Simulation summary

B2NP (Pmn21)
functional: optPBE-vdW
enthalpy of formation: -0.36 eV atom⁻¹

Na3HgF6 (R3)
functional: DFT-PBEsol
enthalpy of formation: -2.08 eV atom⁻¹